Computed values

Q: What does r2SCAN+rVV10 give for one Ir atom on a free-standing octahedral (1T) PtS2 monolayer missing one S atom from its upper face (as adsorbed, bottom-side approach)?
A: The Ir Bader charge is 0.36 e, the Hirshfeld magnetic moment of Ir is 0.13 μB, the total spin magnetic moment is 1 μB, the minimum Ir–S separation is 2.19 angstrom and the minimum Ir–Pt separation is 2.64 angstrom.

Task: estimate the r2SCAN+rVV10 result for Ti substituting for In in In3AlAs4 in P-43m (alloy with an ordered atomic arrangement).
Answer: Bader charge of the Ti atom in charge state +1 1.57 e and Bader charge of the Ti atom in charge state 0 1.46 e

Task: estimate the transition-state theory on HSE06-D3(BJ)//r2SCAN+rVV10 result for the reaction SiH4 → SiH3* + H* on a-HfO2 (6.7 OH/nm²) (surface cell area 1.19 nm², p = 10 Pa) (remark: r2SCAN+rVV10 missed its lab check on sticking probabilities; a higher saddle may lie on the way; one patch of a glass that a learned potential made; other bonds change too; the product can fall back, so it assumes a further step that takes 1 s; the saddle covers only part of the step; with estimated vibrations).
Answer: log10(r_net / s⁻¹) per site at 150 °C, competing reactions neglected -15.5, log10(r_net / s⁻¹) per site at 250 °C, competing reactions neglected -15.0, log10(r_net / s⁻¹) per site at 350 °C, competing reactions neglected -14.6 and log10(r_net / s⁻¹) per site at 450 °C, competing reactions neglected -14.4

Q: What does r2SCAN with semicore states give for a Ga atom (bonded to 4 O at 1.80 to 1.92 Å) in amorphous InGaZnO4 (defect-free, quenched sample 4) (remark: such values missed their lab check; a learned potential made the glass)?
A: The C_Q(⁷¹Ga) is 24.3 MHz.

Task: estimate the r2SCAN meta-GGA result for an O atom (bonded to 3 In and 1 Zn; 3.07 Å from the defect) (the 3rd highest in coupling of 3 such) at interstitial H (charge -1; as a hydroxyl; nearest metals Zn at 2.3 Å, Zn at 2.5 Å, In at 2.6 Å, In at 2.6 Å and In at 2.9 Å) in amorphous InGaZnO_x (In/Ga/Zn molar ratio 3/1/2) (remark: such values missed their lab check; a learned potential made the glass; it may ionize in a larger cell; metals trap two of the electrons, and in HSE06 such forms are almost never as stable as charge +1).
Answer: nuclear quadrupole coupling constant C_Q of ¹⁷O -2.23 MHz and asymmetry η_Q of the quadrupole coupling tensor 0.67

Q: What does PBEsol (partly with r2SCAN force constants) + T-matrix and Boltzmann transport give for P on N's site in wurtzite AlN in P63mc (charge +1, 1 unpaired electron, no free-carrier scattering, 1e20 defects/cm³) (remark: the same calculation in r2SCAN missed its lab check on dopants that give free carriers; leaves out scattering by the defect's spin or reorientation; sensitive to a small gap between the defect's levels)?
A: The mean phonon-defect scattering rate at 2 THz (mass perturbation only) is 0.054 ns⁻¹, the mean phonon-defect scattering rate at 3 THz (mass perturbation only) is 0.30 ns⁻¹, the mean phonon-defect scattering rate at 4 THz (mass perturbation only) is 1.1 ns⁻¹, the mean phonon-defect scattering rate at 6 THz (mass perturbation only) is 9.8 ns⁻¹, the mean phonon-defect scattering rate at 8 THz (mass perturbation only) is 17 ns⁻¹ and the mean phonon-defect scattering rate at 12 THz (mass perturbation only) is 13 ns⁻¹.

Q: What does ωB97M-V/SMD//B3LYP-D4 give for the aqueous cleavage of the Si-Si bond of SiH2(OH)-SiF3 (a cluster model of silicon) by F⁻ (3 further explicit waters, etchant at 1 mol/L, associative path) (remark: this method missed its lab check; no saddle was found, so a constrained structure stands in for it)?
A: The electronic energy of the third transition state (formation of the Si–O bond) with respect to the isolated reactants is -80.8 kJ mol⁻¹.

Q: What does ωB97M-V//ωB97X-D3(BJ) give for gaseous Ir(acac)(C4H6)⁻ (anion of: (acetylacetonato)(butadiene)iridium)?
A: The ground-state multiplicity is 2.

Task: estimate the CCSD(T)//ωB97X-D3(BJ) result for the gas-phase ion-pair dissociation e⁻ + AsF5 → AsF4⁺ + F⁻ + e⁻ (remark: not checked against measurements).
Answer: thermochemical threshold E_th(0 K) 10.38 eV

Task: estimate the r2SCAN-D4//ωB97X-D3(BJ) result for the gas-phase dissociative ionization e⁻ + Ir(CO)2(NO) → Ir(CO)(NO)⁺ + CO + 2 e⁻ (remark: not checked against measurements).
Answer: thermochemical threshold E_th(0 K) 10.62 eV

Task: estimate the r2SCAN+rVV10 result for the etch step (*O)3Si(CH3) + HCl(g) → (*O)2SiCl(CH3) + *OH (HCl breaking the Si-O back bond) on α-cristobalite SiO2(101) with 4.9 single silanols per nm² (1.63 nm² cell) (remark: not checked against measurements).
Answer: adsorption energy E_ads before reaction (negative = exothermic) -0.48 eV, energy of reaction (infinitely separated reactants to product) 0.11 eV and ΔE_rxn (separated reactants → product, best site found) 0.03 eV

Task: estimate the RPBE result for a Pd monomer on W(110) (remark: the same calculation in r2SCAN+rVV10 missed its lab check on metal adatoms).
Answer: adsorption energy relative to the free atom (negative = bound) -4.019 eV

Q: What does HSE06 on r2SCAN geometries give for a Ga atom (bonded to 5 O; 2.77 Å from the defect) at interstitial H (charge -1; as H on metal; nearest metals Ga at 1.6 Å, Ga at 2.5 Å, Ga at 2.8 Å, Ga at 3.0 Å and Ga at 3.3 Å) in amorphous Ga-Zn-O with Ga:Zn = 5:1 (remark: such values missed their lab check; a learned potential made the glass; usually not the lowest form at this charge; the sign means little, as η is near 1)?
A: The C_Q(⁷¹Ga) is -14.3 MHz.

Task: estimate the r2SCAN meta-GGA result for antipolar o-ZrO2 (Pbca) with 12.5% of cation sites occupied by In and 12.5% by Ta (σ = 0, single SQS configuration, Zr24In4Ta4O64) (remark: not checked against measurements).
Answer: shortest pseudocubic lattice parameter 5.030 angstrom, intermediate edge length of the pseudocubic cell 5.090 angstrom and max(a_pc, b_pc, c_pc) 5.252 angstrom

Q: What does ωB97M-V//PBE0-D3(BJ) give for the gas-phase reaction Zn(C2H5)Cl → Zn(C2H5) + Cl (remark: not checked against measurements)?
A: The reaction enthalpy at 298 K is 454.4 kJ mol⁻¹.

Q: What does transition-state theory on r2SCAN+rVV10 give for the reaction C6H17N2Si* + H2O → SiMe2(NMe2)2 + OH* at a full inhibitor layer of bis(dimethylamino)dimethylsilane (bound by SiMe2(NMe2)2 → SiC6H17N2* + ½ H2; 1.9 per nm²) on bare Ru(0001) (1.57 nm² cell, gas at 10 Pa) (remark: this method missed its lab check on layers' densities and losses; the loss may only thin the layer; the reference surface relaxed to a lower form)?
A: The log10(r_net / s⁻¹) per site at 150 °C, competing reactions neglected is -2.4, the log10(r_net / s⁻¹) per site at 250 °C, competing reactions neglected is -1.7, the log10(r_net / s⁻¹) per site at 350 °C, competing reactions neglected is -1.3 and the log10(r_net / s⁻¹) per site at 450 °C, competing reactions neglected is -0.9.